DFT results

crystal & space group & system & method & remark & result & measured \\
\hline
Zr$_{2}$CN & P3m1 & - & DFT-PBEsol & - & ρ$_{calc}$ 7.037 g/cm³; average nearest-neighbor distance 2.291 angstrom; a-axis lattice constant 3.266 angstrom; lattice parameter c 15.97 angstrom & - \\
rock salt SnSe & Fm$\bar{3}$m & (001) plane strained biaxially by +1.5% & rev-vdW-DF2 & - & ρ$_{calc}$ 5.837 g/cm³; average nearest-neighbor distance 3.006 angstrom; minimum distance from Sn to its nearest neighbors 3.006 angstrom; longest Sn–neighbour distance in the first coordination sphere 3.058 angstrom; ε$_{⊥}$ (normal to the (001) plane) -0.217 % & unstrained SnSe (orthorhombic, Pnma): density = 6.18 g/cm³ \\
W$_{3}$Pt & Pm$\bar{3}$m & - & DFT-PBEsol & - & ρ$_{calc}$ 20.11 g/cm³; average nearest-neighbor distance 2.793 angstrom; a-axis lattice constant 3.950 angstrom; avg. NN distance at the W site (12 neighbors) 2.793 angstrom & - \\
perovskite LaLuO$_{3}$ & - & - & DFT-PBE & - & ρ$_{calc}$ 8.033 g/cm³; average nearest-neighbor distance 2.257 angstrom; a-axis lattice constant 6.050 angstrom; lattice constant b 8.454 angstrom; lattice parameter c 5.850 angstrom; avg. NN distance at the Lu site (6 neighbors) 2.237 angstrom & - \\
CdZn$_{3}$O$_{4}$ & P3m1 & - & DFT-PBEsol & - & ρ$_{calc}$ 6.018 g/cm³; average nearest-neighbor distance 2.002 angstrom; a-axis lattice constant 3.300 angstrom; lattice parameter c 21.80 angstrom; avg. NN distance at the Cd site (4 neighbors) 2.160 angstrom & - \\
HfNbC2 & P4/mmm & - & DFT-PBEsol & - & ρ$_{calc}$ 10.61 g/cm³; average nearest-neighbor distance 2.257 angstrom; a-axis lattice constant 3.200 angstrom; lattice parameter c 4.514 angstrom; avg. NN distance at the Nb site (6 neighbors) 2.261 angstrom & - \\
D022 NbAl3 & I4/mmm & - & DFT-PBEsol & - & ρ$_{calc}$ 4.611 g/cm³; average nearest-neighbor distance 2.703 angstrom; a-axis lattice constant 3.823 angstrom; lattice parameter c 8.567 angstrom; avg. NN distance at the Nb site (12 neighbors) 2.815 angstrom & a = 3.842, c = 8.604 Å (D0_22, polycrystal, about 0.6 at.% Ni dissolved, X-ray diffraction); NbAl3 (DO22, I4/mmm): density = 4.5 g/cm³ (approximate) \\
CuCo2O3 & I4/mmm & - & DFT-PBE & not the ground state & ρ$_{calc}$ 6.446 g/cm³; average nearest-neighbor distance 2.030 angstrom; a-axis lattice constant 2.865 angstrom; lattice parameter c 14.39 angstrom; avg. NN distance at the Co site (6 neighbors) 2.130 angstrom & - \\
Cr2S3 & R-3 & - & DFT-PBEsol & - & ρ$_{calc}$ 4.227 g/cm³; average nearest-neighbor distance 2.341 angstrom; a-axis lattice constant 5.787 angstrom; lattice parameter c 16.27 angstrom; avg. NN distance at the S site (4 neighbors) 2.354 angstrom & density = 3.92 g/cm³ (rhombohedral, theoretical density), a = 5.937, c = 16.698 Å (β (hR10)) \\
scheelite HfGeO$_{4}$ & - & - & DFT-PBEsol & - & ρ$_{calc}$ 8.550 g/cm³; average nearest-neighbor distance 1.836 angstrom; a-axis lattice constant 4.843 angstrom; avg. NN distance at the Hf site (8 neighbors) 2.176 angstrom & a = 4.849 Å (scheelite, X-ray diffraction) \\
AlVTe4 & P-6m2 & - & PBE+D3(BJ) & - & ρ$_{calc}$ 6.485 g/cm³; average nearest-neighbor distance 2.743 angstrom; a-axis lattice constant 3.657 angstrom; lattice parameter c 13.01 angstrom; avg. NN distance at the Al site (6 neighbors) 2.777 angstrom & - \\
galena (PbS) & Fm$\bar{3}$m & - & DFT-PBEsol & - & ρ$_{calc}$ 7.759 g/cm³; average nearest-neighbor distance 2.947 angstrom; a-axis lattice constant 5.895 angstrom; avg. NN distance at the S site (6 neighbors) 2.947 angstrom & density = 7.6 g/cm³ (rock salt, 300 K), a = 5.936 Å (galena) \\
CuCo$_{2}$Ni & I4/mmm & - & DFT-PBE & - & ρ$_{calc}$ 8.926 g/cm³; average nearest-neighbor distance 2.462 angstrom; a-axis lattice constant 3.482 angstrom; lattice parameter c 7.367 angstrom; avg. NN distance at the Cu site (12 neighbors) 2.510 angstrom & - \\
CdHgZn$_{2}$Se$_{4}$ & P3m1 & P3m1 ordering, 30% unlike pairs & DFT-PBEsol & - & ρ$_{calc}$ 6.203 g/cm³; average nearest-neighbor distance 2.507 angstrom; a-axis lattice constant 4.136 angstrom; lattice parameter c 27.45 angstrom & - \\
PbSi7 & Pm & - & DFT-PBE & - & ρ$_{calc}$ 3.729 g/cm³; average nearest-neighbor distance 2.401 angstrom; a-axis lattice constant 7.991 angstrom; lattice constant b 3.976 angstrom; lattice parameter c 11.99 angstrom; conventional unit cell angle β 109.3 deg & - \\
Al2Ga2SiO8 & C2/m & - & DFT-PBE & - & ρ$_{calc}$ 4.370 g/cm³; average nearest-neighbor distance 1.832 angstrom; a-axis lattice constant 12.14 angstrom; lattice constant b 2.919 angstrom; lattice parameter c 9.273 angstrom; conventional unit cell angle β 126.1 deg & - \\
GeZrO4 & P4/nbm & - & DFT-PBE & - & ρ$_{calc}$ 5.951 g/cm³; average nearest-neighbor distance 1.877 angstrom; a-axis lattice constant 5.176 angstrom; lattice parameter c 4.746 angstrom; avg. NN distance at the Ge site (4 neighbors) 1.808 angstrom & - \\
HfSnS$_{4}$ & Cm & - & DFT-r2SCAN & - & ρ$_{calc}$ 4.556 g/cm³; average nearest-neighbor distance 2.451 angstrom; a-axis lattice constant 15.48 angstrom; lattice constant b 5.035 angstrom; lattice parameter c 8.280 angstrom; conventional unit cell angle β 106.0 deg & - \\
YAgOSe & I4$_{1}$md & - & DFT-PBEsol & - & ρ$_{calc}$ 6.501 g/cm³; average nearest-neighbor distance 2.328 angstrom; a-axis lattice constant 5.302 angstrom; lattice parameter c 10.60 angstrom; mean first-shell distance at the Y site 2.070 angstrom & - \\
CdSiPSb & R3m & - & DFT-PBEsol & - & ρ$_{calc}$ 4.834 g/cm³; average nearest-neighbor distance 2.473 angstrom; a-axis lattice constant 4.029 angstrom; lattice parameter c 21.49 angstrom; avg. NN distance at the Si site (4 neighbors) 2.450 angstrom & - \\
Tl$_{4}$GaAlSb$_{6}$ & Pm & - & DFT-r2SCAN & - & ρ$_{calc}$ 6.605 g/cm³; average nearest-neighbor distance 2.766 angstrom; a-axis lattice constant 7.988 angstrom; lattice constant b 4.595 angstrom; lattice parameter c 11.27 angstrom; conventional unit cell angle β 90.35 deg & - \\
Pb$_{2}$HgSeTe$_{2}$ & P3m1 & - & DFT-PBEsol & - & ρ$_{calc}$ 6.684 g/cm³; average nearest-neighbor distance 2.885 angstrom; a-axis lattice constant 4.555 angstrom; lattice parameter c 13.12 angstrom; avg. NN distance at the Pb site (4 neighbors) 3.067 angstrom & - \\
Bi & Fm-3m & - & DFT-PBE & doubtful & ρ$_{calc}$ 10.94 g/cm³ & Bi (R-3m): density = 9.78 g/cm³ \\
TiTaCo$_{2}$ & P4/mmm & - & DFT-PBE & - & ρ$_{calc}$ 10.66 g/cm³; average nearest-neighbor distance 2.555 angstrom; a-axis lattice constant 2.859 angstrom; lattice parameter c 6.609 angstrom; avg. NN distance at the Co site (14 neighbors) 2.783 angstrom & - \\
SnSiSe$_{4}$ & I$\bar{4}$ & - & DFT-r2SCAN & - & ρ$_{calc}$ 4.339 g/cm³; average nearest-neighbor distance 2.325 angstrom; a-axis lattice constant 6.033 angstrom; lattice parameter c 9.730 angstrom; avg. NN distance at the Si site (4 neighbors) 2.277 angstrom & - \\
Sn2ZrTe3S2Se & P3m1 & - & PBE+D3(BJ) & - & ρ$_{calc}$ 5.932 g/cm³; average nearest-neighbor distance 2.738 angstrom; a-axis lattice constant 3.850 angstrom; lattice parameter c 18.63 angstrom; avg. NN distance at the Zr site (6 neighbors) 2.741 angstrom & - \\
CdZnSeO & I2$_{1}$2$_{1}$2$_{1}$ & - & DFT-PBE & - & ρ$_{calc}$ 5.813 g/cm³; average nearest-neighbor distance 2.201 angstrom; a-axis lattice constant 5.254 angstrom; lattice constant b 5.474 angstrom; lattice parameter c 10.84 angstrom; avg. NN distance at the O site (4 neighbors) 2.139 angstrom & - \\
CdMnTe$_{2}$ & R3m & - & DFT-PBE & not the ground state & ρ$_{calc}$ 5.147 g/cm³; average nearest-neighbor distance 2.772 angstrom; a-axis lattice constant 4.602 angstrom; lattice parameter c 22.30 angstrom; shortest interatomic distance involving Cd 2.854 angstrom & - \\
Cs$_{2}$HgCl$_{4}$ & P2$_{1}$ & - & DFT-PBEsol & - & ρ$_{calc}$ 4.036 g/cm³; average nearest-neighbor distance 2.758 angstrom; a-axis lattice constant 7.428 angstrom; lattice constant b 7.361 angstrom; lattice parameter c 9.719 angstrom; conventional unit cell angle β 109.6 deg & - \\
Ru$_{4}$GeSi & P$\bar{6}$m2 & - & DFT-PBEsol & - & ρ$_{calc}$ 10.44 g/cm³; average nearest-neighbor distance 2.480 angstrom; a-axis lattice constant 4.203 angstrom; lattice parameter c 5.250 angstrom; mean first-shell distance at the Ru site 2.698 angstrom & - \\
VCo$_{2}$PtSi$_{2}$ & P2$_{1}$/m & - & DFT-PBEsol & - & ρ$_{calc}$ 9.717 g/cm³; average nearest-neighbor distance 2.324 angstrom; a-axis lattice constant 5.668 angstrom; lattice constant b 3.646 angstrom; lattice parameter c 6.947 angstrom; conventional unit cell angle β 90.91 deg & - \\
Lu$_{2}$ScAlO$_{6}$ & R$\bar{3}$ & R$\bar{3}$ ordering, 64% unlike pairs & DFT-PBEsol & - & ρ$_{calc}$ 7.420 g/cm³; average nearest-neighbor distance 1.990 angstrom; a-axis lattice constant 5.468 angstrom; lattice parameter c 26.85 angstrom & - \\